compound  space group  method  bulk modulus B [GPa]
Ga₃Sr₂Si  P6̄m2  r²SCAN  52